a-InGaZnO4:H_i, charge -1, with H bonded to Zn at 1.63 Å, Zn at 1.68 Å, and 2.54 Å from the nearest O / DFT-r2SCAN (remark: a learned potential made the glass; this method's wavenumbers just missed their lab check) / highest harmonic vibrational frequency of H 1743 cm-1 / Bader net charge on hydrogen -0.44 e
aqueous reaction in which ethaneperoxoic acid oxidizes Si(OH)F2-H at its Si–H bond, 3 further explicit waters, etchant at 1 mol/L, multistep oxidation / DLPNO-CCSD(T)/CBS//B3LYP-D4 plus ωB97M-V/SMD solvation (remark: this method missed its lab check; the change with temperature is unreliable) / log10 of the Eyring rate constant per bond (s⁻¹) at 80 °C and 1 M etchant -1.0